First-principles data

With r²SCAN, we obtain for Na3AgHf2Se6 (C2/m) a formation energy of -1.34 eV/atom.
Calculations on Na2Cm(CO3)(PO4) (P21/m) with r²SCAN yield a formation energy of -2.47 eV/atom.
Calculations on orthorhombic C$_2$H$_5$ClZn (Pbca, no. 61) with r²SCAN+rVV10 yield a formation energy of -0.31 eV/atom.
Calculations on monoclinic Eu$_3$Re$_2$O$_{10}$ (C2/m, no. 12) with r²SCAN yield a formation energy of -2.55 eV/atom.
With r²SCAN+U, we obtain for AgCuZnF6 (C2/c) a formation energy of -1.91 eV/atom.
Calculations on tetragonal Zr$_4$VNi$_4$P$_4$ (I4/m, no. 87) with r²SCAN yield a formation energy of -1.10 eV/atom.
Calculations on Sr2Ni4GeAs3 (P-4m2) with r²SCAN yield a formation energy of -0.66 eV/atom.
With r²SCAN, we obtain for monoclinic Sc$_3$MgN (Pm, no. 6) a formation energy of -0.84 eV/atom.